Within DD-PBE0 on HSE06 geometries, Au<sub>Si</sub> in zincblende CSi (3C polytype, charge -2, spin 1/2, about Cs symmetry, nucleus: Si with 4 C at 1.81 to 1.90 Å, 4.99 Å from the atom with the most spin) (remark: the isotropic part lacks core polarization) is found to have an isotropic HFCC of ²⁹Si of -10.7 MHz and a ²⁹Si anisotropic hyperfine parameter b (with A∥ = a + 2b) of -0.79 MHz. Within r²SCAN on HSE06 geometries, Se on Si's site next to interstitial H in diamond cubic Si (Fd-3m) (charge 0, spin 1/2, about C3v symmetry, nucleus: Si with 4 Si at 2.35 to 2.36 Å, 3.86 Å from the atom with the most spin, mean of 3 alike) (remark: the cell is far too small for this state; the isotropic part lacks core polarization) is found to have an isotropic HFCC of ²⁹Si of -20.2 MHz and a ²⁹Si anisotropic hyperfine parameter b (with A∥ = a + 2b) of -0.72 MHz.